1. amorphous SiO2 with 4.1 OH per nm², reaction O-H* + MoF6 → O-MoF5* + HF at a full inhibitor layer of butylphosphonic acid (bound by BuPO3H2 + OH* → PC4H10O3* + H2O; 3.4 per nm²), less one molecule per cell,, 1.45 nm² cell: r2SCAN+rVV10 (remark: not checked against measurements; an unconfirmed saddle; one patch of a glass that a learned potential made; the slab has a lower form) ETS − E(separated reactants) 0.32 eV, transition-state energy relative to the adsorbed state 1.41 eV
2. amorphous Si3N4 with surface densities of 4.3 NH2 and 4.3 NH per nm², reaction N-H* + MoO2Cl2 → N-MoO2Cl* + HCl at a full inhibitor layer of butanoic acid (bound by nPrCOOH + NH2* → C4H7O2* + NH3; 4.3 per nm²), 1.16 nm² supercell: HSE06-D3(BJ)//r2SCAN+rVV10 (remark: not checked against measurements; its edge-sharing tetrahedra may be unusually reactive; one patch of a glass that a learned potential made; the slab has a lower form) ETS − E(separated reactants) 0.43 eV, transition-state energy relative to the adsorbed state 1.56 eV, reaction energy to the adsorbed products, relative to the separated reactants -0.32 eV, ΔE, separated reactants → separated products 0.13 eV